Calculations on CaInO2Br (C2/m) with DFT-PBEsol yield a bulk elastic modulus of 60 GPa.
Calculations on GaIn3As4 (No. 115) (+0.75% biaxial strain in the (110) plane) with BEEF-vdW yield a lowest ω_opt(Γ) (< 0 if imaginary) of 43.47 cm-1.